First-principles data

* gaseous Al(SiMe3)Cl, name: chloro(trimethylsilyl)aluminium: binary-encounter-Bethe (BEB) theory on G0W0 levels//ωB97X-D3(BJ) (remark: not checked against measurements) total electron-impact ionization cross section at 50 eV 20.2 Å², total electron-impact ionization cross section at 70 eV 20.5 Å², total electron-impact ionization cross section at 100 eV 19.3 Å², total electron-impact ionization cross section at 200 eV 14.5 Å², total electron-impact ionization cross section at 500 eV 8.16 Å², total electron-impact ionization cross section at 1000 eV 4.86 Å²
* Ni2Al3 [P-3m1], W migration by the vacancy mechanism, on Ni's site, paired with a vacancy of Ni: PBEsol on r2SCAN geometries (remark: not checked against measurements; an upper bound; activation energies built on it missed their lab check) migration barrier (within the (001) plane) 2.43 eV, upper bound on the migration barrier (in all three dimensions) 3.15 eV, top of the highest hop in which the guest moves (above the lowest guest-vacancy pair) 2.12 eV
* Si-O bond breaking by aqueous N(CH₃)₄⁺ OH⁻ etchant in the Si(CH₃)₂(OH)-OSiH₃ cluster model of low-k carbon-doped oxide, 3 further explicit waters, etchant at 1 mol/L, its parts already together, associative path: ωB97M-V/C-PCM//B3LYP-D4 (remark: this method missed its lab check) Gibbs energy barrier at 25 °C (largest rise from the reactants or any minimum reached first) 58.3 kJ/mol, log10 of the Eyring rate per bond in s⁻¹ (25 °C, 1 mol/L of preassociated etchant) 2.6
* HfZrO4 [Pc], Ga on Hf's site next to a vacancy of O, polar orthorhombic phase, Hf and Zr in alternate (001) planes, charge -2, spin 1/2, on the O site with 2 Hf and 1 Zr at a mean 2.11 Å, about C1 symmetry: DD-PBE0 on HSE06 geometries net spin on all the Ga atoms 0.23 electrons, net spin on all the Hf atoms 0.13 electrons, net spin on all the O atoms 0.31 electrons, net spin on all the Zr atoms 0.32 electrons
* Cu₂Al₃ [P3̄m1, No. 164], freestanding 0.78-nm-thick (101̄0)-oriented thin film, 7 atomic layers, both faces Al-terminated, 300 K, current along [1-210]: RPBE on rescaled r2SCAN geometries (remark: not checked against measurements) ballistic conductance per width 9.43 G₀/nm, ballistic conductance per cross-sectional area 0.918 ×10¹⁵ S/m², ratio to the bulk's ballistic conductance per area 1.51, ratio to the bulk's conductivity (at the same constant relaxation time) 1.43
* α-cristobalite SiO2(101) with 4.9 single silanols per nm², O atom (in C6H16O4V; bonded to H and V; accepting 2 H bonds from O, donating an H bond to O; one of 2 alike) of the adsorbed product of the step O-VO(OiPr)2* + H2O → O-V(OH)2(OiPr)2* (earlier: VO(OiPr)3 binds at O-H and loses OiPr as iPrOH), coverage 0.61 per nm²: r2SCAN+rVV10 (remark: the product may have lower forms) bond length O-H 0.97 Å, bond length O-V 1.92 Å, shortest hydrogen-bond length from H to its acceptor (accepted from O) 1.76 Å, hydrogen-bond length from H to its acceptor (donated to O) 1.85 Å, height above the adsorbate-free surface's top heavy atom 0.7 Å
* splitting of Mo(CH₃)F₅* into co-products MoF₅* and CH₃* on the (111) face of molybdenum: r2SCAN+rVV10//rev-vdW-DF2 (remark: the same calculation in rev-vdW-DF2 missed its lab check; a lower path, on which other bonds change too, may exist; only an estimate, as no saddle converged) activation barrier from the adsorbed reactant 1.38 eV
* the gas-phase protolysis RuF5 + HBr → RuBrF4 + HF: PW6B95-D3(BJ)//ωB97X-D3(BJ) (remark: the same calculation in ωB97M-V missed its lab check on transition metals' reaction enthalpies) reaction enthalpy at 298 K -92.3 kJ/mol
* protolytic elimination of CH₄ from Ta(CH₃)₃Cl₂ + CH₃SH to form Ta(CH₃S)(CH₃)₂Cl₂ in the gas phase: transition-state theory with Eckart tunneling on PBE0-D3(BJ)//ωB97X-D3(BJ) (remark: the same calculation in ωB97M-V missed its lab check on rates) log10 of the rate constant in cm³ molecule⁻¹ s⁻¹ (100 °C, high-pressure limit) -22.1, log10 of the rate constant in cm³ molecule⁻¹ s⁻¹ (200 °C, high-pressure limit) -20.7, log10 of the rate constant in cm³ molecule⁻¹ s⁻¹ (300 °C, high-pressure limit) -19.7, log10 of the rate constant in cm³ molecule⁻¹ s⁻¹ (400 °C, high-pressure limit) -19.0
* ordinary bond between two As atoms in the near-interface region of Al₂O₃ on (001)-oriented, As-terminated GaAs, 1.5 Å into the GaAs from interface 2, the lower As-terminated (001) face of GaAs against Al2O3, total charge 0, reaction: among the atoms of As-As + H2, a step that breaks As-As, As-H, As-H, O-Al and Al-H and forms As-H, As-H and As-H: r2SCAN+rVV10 (remark: one path at one site in one model; not checked against measurements) energy of the initial state relative to the neutral site alone and H2 in the gas 0.08 eV, energy of the final state relative to the neutral site alone and H2 in the gas -0.24 eV
* rutile GeO₂, Ge-site Mn (Mn_Ge), net spin 3 μB at charge 0 and 4 μB at charge -1: HISS + one-dimensional multiphonon theory with HSE06 coupling (remark: such values missed their lab check badly, and real capture can be far faster) direct multiphonon capture cross-section at 300 K (electron capture at charge 0) 1.5e-17 cm²
* (Sr, Mo) co-doped monoclinic HfO₂ (P21/c) with 6.25% Sr and 6.25% Mo on the cation sites, stress-free, one quasi-random Hf28Sr2Mo2O64 cell: r2SCAN mean static permittivity (at fixed strain) 20.8, lowest principal static permittivity (at fixed strain) 16.6, middle principal static permittivity (at fixed strain) 21.9, highest principal static permittivity (at fixed strain) 24.0
* AlN [P6₃mc, No. 186], brittle cleavage along a (101̄0) sheet of Te solutes occupying N lattice sites, wurtzite structure, 1.62 Te per nm² or 1 per 4 primitive cells of the plane, neutral cell, cut between atomic planes 1.79 Å apart, with Al and N outermost on both sides: r2SCAN (remark: on a k-mesh that may miss the band edges) calculated band gap (at a rigid opening of 0.25 Å) 0.64 eV, calculated band gap (at a rigid opening of 0.45 Å) 0.44 eV, calculated band gap (at a rigid opening of 0.65 Å) 0.24 eV, calculated band gap (at a rigid opening of 0.9 Å) 0.00 eV, calculated band gap (at a rigid opening of 1.4 Å) 0.00 eV, calculated band gap (at a rigid opening of 2.2 Å) 0.00 eV
* GaN(10-10), with one NH2 on each top Ga and one H on each top N, band of the N-H stretch of weakly hydrogen-bonded NH bonded to three Ga (one mode per cell) at the reacting site before the step N-H* + HfCl4 → N-HfCl3* + HCl, 1.0 nm² cell: PBEsol mean length of the stretching bonds 1.040 Å
* near-interface O interstitial at Al₂O₃ on GaN(0001), 0.2 Å into the amorphous Al2O3 from interface 2, the N face, (000-1), of GaN against Al2O3, bonded to 3 Al at charge 0, bonded to 4 Al at charge -2, Fermi level at the VBM of GaN, against O2 molecules: r2SCAN (remark: one site in one model; the defect moves or rebonds away from this site; not checked against measurements) formation energy (charge 0) -0.17 eV
* amorphous InGaZnO₄ slab bearing 6.9 OH per square nanometer of surface, band of the O-H stretch of OH bonded to two Zn (one mode per cell) at the reacting site before the step O-H* + HfCl4 → O-HfCl3* + HCl, 1.2 nm² cell: PBEsol (remark: not checked against measurements; one small patch, and a learned potential made the glass) infrared intensity (per cell, field normal to the surface) 15 km/mol
* H₃PO₄-assisted hydrolysis of the Si–N bond of Si(NH₂)₂-NH in the Si(NH₂)₂NH(SiH₂NH)₃ ring (a silicon nitride cluster model) in aqueous solution, 3 further explicit waters, etchant at 1 mol/L, associative path: r2SCAN-D4/SMD//B3LYP-D4 (remark: this method missed its lab check; in ωB97M-V/SMD it lies below a neighboring minimum, so is no barrier from that side) Gibbs energy of the fourth transition state relative to the separated reactants (H transfer, 25 °C) -35.8 kJ/mol
* short-circuited Mo(110)/Hf₀.₅Zr₀.₅O₂(001)/Mo(110) capacitor with a polar Pca2_1 film, 8 cation planes thick, ordered alloy, bcc Mo strained to fit the film, abrupt single-domain model, polarization counted from cubic fluorite, with Nb in place of the metal of the electrode's first plane at its top interface, polarized toward the top interface, at the interface that the polarization points away from: r2SCAN+rVV10 (remark: not checked against measurements) distance from the film's outermost cations to the electrode's first plane 2.77 Å, buckling of the electrode's first plane 0.27 Å, Bader charge of the nearer half of the electrode 2.97 e/nm², mean Bader charge of the film's outermost O -1.25 e, greatest height of the film's O beyond its outermost cations 1.47 Å
* zinc-blende SiGe, Sn–H defect pair (Sn_Ge–Hᵢ), an ordered alloy, charge 0, spin 1/2, about C3v symmetry, nucleus: Si with 1 H at 1.56 Å, 3 Ge at 2.39 Å and 1 Sn at 2.85 Å, 2.85 Å from the atom with the most spin: PBEsol on HSE06 geometries (remark: this charge is never the stable one; sensitive to the k-mesh; the isotropic part lacks core polarization) isotropic ²⁹Si hyperfine coupling a -11.0 MHz, axial ²⁹Si hyperfine coupling b (A∥ = a + 2b) -0.65 MHz
* CHCCHO + O → CHCCO + OH reaction with all species adsorbed on Rh(100): RPBE//rev-vdW-DF2 activation barrier from the separately adsorbed reactants 0.83 eV
* amorphous indium gallium zinc oxide with an atomic ratio of In:Ga:Zn = 2:1:3, O atom (bonded to 1 In and 2 Ga; 3.00 Å from the defect) at an O vacancy holding one H (charge -1; as H on metal; the missing O was bonded to 2 In and 1 Ga; nearest metals Ga at 2.0 Å, In at 2.4 Å, In at 2.4 Å, Zn at 3.1 Å and Ga at 3.1 Å): HSE06 on r2SCAN geometries (remark: such values missed their lab check; a learned potential made the glass; it may ionize in a larger cell; metals trap two of the electrons, and in HSE06 such forms are almost never as stable as charge +1; includes a lasting rearrangement of the glass) quadrupole coupling C_Q of ¹⁷O 3.36 MHz
* individual gallium adatom on the surface of monolayer 1T-PtS₂: PBEsol (remark: the same calculation in r2SCAN+rVV10 missed its lab check on barriers) hopping diffusion barrier in the easiest direction 0.184 eV
* the reaction 5 TiCpCl3(g) + 7 SiH3CH3(g) → Ti5Si3(s) + 5 CpH(g) + 7/2 C2H4(g) + 4 SiH3Cl(g) + 11 HCl(g): rev-vdW-DF2 (remark: this method missed its lab check, putting depositions too far uphill) electronic reaction energy 20.97 eV, reaction free energy with each gas at 1 bar (200 °C) 13.11 eV, reaction free energy with each gas at 1 bar (300 °C) 11.62 eV, reaction free energy with each gas at 1 bar (400 °C) 10.14 eV
* tetragonal SrTiO3 [I4/mcm], Rh on Ti's site, net spin 1 μB at charge 0 and 0 μB at charge -1: HSE06 (remark: depends on the cell's size; may include a distortion of the host itself) mass-weighted displacement ΔQ between the charge states (0/-1) 1.38 amu^½ Å, largest displacement of an atom between the charge states (0/-1) 0.08 Å
* reaction Ni(iPr-amd)2(g) + Al(CH3)3(g) → NiAl(s) + HiPr-amd(g) + CH3CHCH2(g) + 5/3 CH3CCH(g) + CH3CN(g) + HCN(g) + 25/6 H2(g), HiPr-amd: N,N'-diisopropylacetamidine, iPr-amd: N,N'-diisopropylacetamidinate: RPBE//rev-vdW-DF2 (remark: this method missed its lab check, putting depositions too far uphill) electronic reaction energy 4.34 eV, reaction free energy with each gas at 1 bar (200 °C) -2.15 eV, reaction free energy with each gas at 1 bar (300 °C) -3.27 eV, reaction free energy with each gas at 1 bar (400 °C) -4.39 eV
* clean InP(110) surface, surface P atom (bonded to 3 In, and to F of the adsorbate; 0.5 Å below the adsorbate-free surface's top heavy atom) beside reacted SF6 (split into F3S (with no bond to the surface), 2 × F (on In) and F (on P)), coverage 0.68 per nm²: r2SCAN ΔSCF on r2SCAN+rVV10 geometries (remark: its lab check passed, but had no case like this; other products may be lower) core-level P 2p3/2 binding energy (from the vacuum level of the adsorbate-free surface, calibrated to one measured line) 135.19 eV, core-level P 2p3/2 binding-energy shift (relative to the substrate's own line) 1.87 eV, initial-state part of the P 2p3/2 shift (relative to the substrate's own line) 1.38 eV, final-state (screening) part of the P 2p3/2 shift (relative to the substrate's own line) 0.49 eV
* ZnO, Zn-site Os (Os_Zn), net spin 1 μB at charge +3 and 0 μB at charge +2: HSE06 transition level above valence band (+3/+2) 0.98 eV, transition level below conduction band (+3/+2) 1.56 eV
* an extra Rh atom in amorphous Al2SiO5, charge +1, mean over cells: r2SCAN+rVV10 on r2SCAN geometries (remark: not checked against measurements; a learned potential made the glass; an electronic state is unsure) barrier to migrate 10 Å from its lowest site 1.77 eV
* bixbyite Y₂O₃, N–vacancy defect pair (N_O–V_O), charge 0, spin 1/2, about C1 symmetry, nucleus: N with 4 Y at 2.20 to 2.28 Å, part of the defect, 4.51 Å from the atom with the most spin: HSE06 isotropic ¹⁴N hyperfine coupling a 3.54 MHz, axial ¹⁴N hyperfine coupling b (A∥ = a + 2b) 1.18 MHz, quadrupole coupling eQVzz/h of ¹⁴N -0.61 MHz, field-gradient asymmetry η 0.52, net spin on the atom (in its Voronoi cell) 0.031 electrons, net s spin on the atom (in its PAW sphere) 0.001 electrons
* WSi2 [I4/mmm], interstitial F, under 1 bar of F2, if no compound forms: r2SCAN (remark: not checked against measurements) log10 of the solubility in F atoms per host atom (100 °C) -42.9, log10 of the solubility in F atoms per host atom (400 °C) -25.6, log10 of the solubility in F atoms per host atom (800 °C) -17.5
* cubic Sc₂O₃, Mg–vacancy defect pair (Mg_Sc–V_O), charge -1, on the Sc site with 6 O at 2.12 Å, atom: Sc with 5 O at 2.07 to 2.17 Å, 2.1 Å from the defect: r2SCAN (remark: leaves out electrons in basins with no nucleus) Bader charge of Sc (ground state) 1.70 e, change in the Bader charge of Sc (from the perfect crystal) -0.37 e
* distorted cubic TaN(100) without adsorbates, Zr atom (bonded to 4 N, and to N of the surface) of intact adsorbed Zr(NEtMe)4, coverage 0.65 per nm²: r2SCAN+rVV10 (remark: the thin slab distorts; the surface is metastable, as it has a lower form) shortest bond length Zr-N 2.11 Å, longest bond length Zr-N 2.33 Å, bond length Zr-N (to the surface) 2.09 Å, height above the adsorbate-free surface's top heavy atom 2.1 Å